Crystal; System; Functional; Remark; Energy relative to the rock-salt phase [meV per formula unit]
wurtzite BeO; at zero stress; DFT-LDA; "not checked against measurements; the rock-salt cell is probably only metastable; the wurtzite cell's phonons weren't tested"; -869.1
wurtzite MgO with 1 Be for Mg in 16 formula units; at zero stress; GGA-PBEsol; "not checked against measurements; the wurtzite cell's phonons weren't tested"; 101.9
wurtzite MgO with 3 Be for Mg in 16 formula units; lowest arrangement found, stress-free; GGA-PBEsol; "not checked against measurements; the wurtzite cell's phonons weren't tested"; 29.4
wurtzite MgO with 8 Be for Mg in 16 formula units; most stable of the configurations tested, unstressed; GGA-PBEsol; "not checked against measurements; the rock-salt cell is probably only metastable; the rock-salt cell is far from its ideal form; the wurtzite cell's phonons weren't tested"; -247.9